DFT results

According to r²SCAN+rVV10//rev-vdW-DF2, the reaction HF* → F* + H* on Si-terminated PtSi(011) (axes b < a < c) precovered with 5.7 F per nm² (slab area 1.58 × 10⁻¹⁴ cm² per cell) (remark: not checked against measurements; the surface itself rearranges; the layer rearranges into a lower form than its reference; an adsorbed state may be short-lived) has a surface reaction energy ΔE, each adsorbate in its own cell of -0.48 eV.
At the optB88-vdW//rev-vdW-DF2 level, the CH3OH* → CH3O* + H* step on the (111) facet of Rh precovered with 1.3 hfac per nm² (1.57 nm² cell, hfac: hexafluoroacetylacetonate) (remark: not checked against measurements) shows a surface reaction energy ΔE, each adsorbate in its own cell of 0.20 eV.
According to r²SCAN on r²SCAN+rVV10 geometries, the reaction La-O + H2 → La-H + H-O of one molecule with one La-O bond in amorphous La2O3 (at one 2.41 Å bond picked as typical, with the attacked La bonded to 7 O, and the leaving O to 3 La at angles of 104° and 122° to the bond) (remark: the same calculation in r2SCAN+rVV10 missed its lab check on reaction energies; a learned potential made the glass; other bonds change too; the search is unsure in glasses with a metal; the attacked bond doesn't fully break; includes a lasting rearrangement of the glass; the product is barely a minimum) has a ΔE_r with respect to the isolated gas molecule and the empty glass host (exothermic if < 0) of 1.06 eV.
At the rev-vdW-DF2 level, the reaction cyclo[CH(SiI3)CHCHCHCH]* → cyclo[CH(SiI2)CHCHCHCH]* + I* on Mo/Si-terminated tetragonal MoSi2(110) (remark: not checked against measurements) shows a surface reaction energy ΔE, each adsorbate in its own cell of -1.50 eV.
According to rev-vdW-DF2, the AlH3* → AlH2* + H* step on Al-terminated D0₂₃-ZrAl3(110) (remark: this method puts whole depositions too far uphill) has a surface reaction energy ΔE, each adsorbate in its own cell of 0.17 eV.
At the r²SCAN+rVV10 level, the etch step (*Ge)(*Si)(*SiF)SiF + F(g) → Si-F-Si, with the radical bridging the two atoms whose bond has parted (F• breaking the Si-Si dimer bond; Ge in place of one of the site's Si neighbours) on dimer-reconstructed Si(100)-(2×1) surface with each dimer atom capped by one F (periodic surface cell, 1.18 nm² in area) (remark: not checked against measurements; its electronic state is in doubt) shows a reaction energy relative to the separated reactants of -3.84 eV.
At the RPBE//r²SCAN+rVV10 level, the reaction O-GaEt2* + OH → O-GaEt(OH)* + Et (ligand's substitution by a radical; following O-H* + GaEt3 → O-GaEt2* + C2H6; the grafted Ga is bonded to one O and one OH of the surface) on α-cristobalite SiO2(101) with 4.9 Q3 silanols (single Si-OH) per nm² (slab model with a 1.63 nm² lateral cell) (remark: not checked against measurements) shows an energy change on going from the separated reactants to the separated products of -1.92 eV, a reaction energy ΔE, separated reactants → separated products, at the most favorable site found of -2.10 eV, a ΔE_rxn from the separated reactants to the adsorbed products, prior to desorption of -1.80 eV and a desorption energy of the gaseous product of -0.13 eV.
According to rev-vdW-DF2//r²SCAN+rVV10, the reaction O-H* + O-Sn(OH)3* → (O)2Sn(OH)2* + H2O (condensation; following O-H* + SnCl4 → O-SnCl3* + HCl and then O-SnCl3* + H2O → O-SnCl2(OH)* + HCl and then O-SnCl2(OH)* + H2O → O-SnCl(OH)2* + HCl and then O-SnCl(OH)2* + H2O → O-Sn(OH)3* + HCl; the grafted Sn is bonded to one O and two OH of the surface) on hydroxylated Al2O3(0001) of the α phase, with 15.3 bridging OH groups per nm² (simulation box cross-sectional area: 1.37 nm2) (remark: not checked against measurements) has an E(separated products) − E(initial state) of 1.37 eV, a reaction energy, separated-product limit, at the best site found of 1.09 eV, an E_adsorbed products − E_reactants, before desorption of 0.37 eV and a desorption energy of the gas-phase product of 1.00 eV.
According to r²SCAN+rVV10//rev-vdW-DF2, the dissociation of adsorbed CHCHCHCC into adsorbed CHCHCC and CH on the Al-terminated Ni2Al3(10-11) surface (remark: not checked against measurements) has a surface reaction energy ΔE, each adsorbate in its own cell of -0.68 eV.
At the r²SCAN+rVV10//rev-vdW-DF2 level, the reaction Al(CH3CH(CH2)CH3)2(dmap)* → Al(CH3CH(CH2)CH3)(dmap)* + CH3CH(CH2)CH3* on Al/Cu-terminated η2-CuAl(001) (axes b < c < a) (dmap: 1-dimethylamino-2-propoxide) (remark: this method puts whole depositions too far uphill) shows a surface reaction energy ΔE, each adsorbate in its own cell of -0.15 eV.
According to rev-vdW-DF2 on r²SCAN+rVV10 geometries, the reaction Si-H + HBr → Si-Br + H2 of one molecule with one Si-H bond in hydrogenated amorphous silicon carbide (SiC:H) with 42% H (modelled as Si40C44H60) (at one 1.49 Å bond picked for a low transition state, with the attacked Si bonded to 1 H and 3 C, and the leaving H to 1 Si) (remark: the same calculation in r2SCAN+rVV10 missed its lab check on reaction energies; the glass is a bond-switching model) has a ΔE_rxn (vs. free molecule + empty glass, by-product removed to the gas phase, negative = favourable) of -0.72 eV.
According to r²SCAN+rVV10, the etch step (*Cl)2(*O)TiCl2 → the surface without it + TiCl4(g) (TiCl4 leaving; once the site has reacted with 4 HCl) on bare anatase TiO2(001) (periodic surface cell, 1.28 nm² in area) (remark: not checked against measurements; other bonds change too; the surface is metastable, as it has a lower form) has an energy change of reaction through to fully separated products of 2.05 eV and a product desorption energy of 0.95 eV.